Simulation summary

Formula; Case; Functional; Remark; Result
initially unpassivated RuAl(110) with oxygen adsorbed to an areal density of 12.0 atoms/nm²; reaction H2O(g) → O(surface) + H2(g), A = 1.00 nm² per surface cell; r2SCAN+rVV10; "this method missed its lab check; a rebuilt layer, which a real surface needn't reach; r2SCAN+rVV10's magnetism here may be an artefact; this coverage is unstable against its neighbours, or a lower structure was missed"; mean energy of reaction for building up this coverage from zero -1.21 eV
SiMe3(NMe2) adsorbed on amorphous InGaZnO4 with 6.9 OH per nm²; intact molecule, surface coverage 0.86 nm^-2; HSE06-D3//r2SCAN+rVV10; "not checked against measurements; one small patch, and a learned potential made the glass; the surface is metastable, as it has a lower form"; adsorbate binding energy Eb (more negative = stronger binding) -1.07 eV
gas-phase dissociation MoO(acac)2⁺ → Mo(acac)2 + O⁺; acac: acetylacetonato; ωB97M-V//ωB97X-D3(BJ); "not checked against measurements; far from the other functionals"; 0 K dissociation energy 14.17 eV
InI3 bound to hydroxylated α-Al2O3(0001), areal density of bridging OH 15.3/nm²; intact molecule, surface coverage 0.73 nm^-2; ωB97M-V//r2SCAN+rVV10; "not checked against measurements; counts from the monomer, though the vapour can be largely dimers"; adsorbate binding energy Eb (more negative = stronger binding) -2.51 eV